DFT results

With PBE, we obtain for LiC (Immm) (under uniaxial strain of +1.5% in the [001] direction) a longest distance from Li to its first shell of neighbours of 2.600 Å and a mean transverse strain of -0.210 %.
With r²SCAN, we obtain for Li2TaNbO6 (C2) (biaxially strained by +1% in the (100) plane) a longest distance from Li to its first shell of neighbours of 2.087 Å and a strain normal to the (100) plane of 0.004 %.
With LDA, we obtain for AgLiS (Cmcm) (-2% biaxial strain in the (010) plane) a longest distance from Li to its first shell of neighbours of 2.404 Å and a strain normal to the (010) plane of 1.389 %.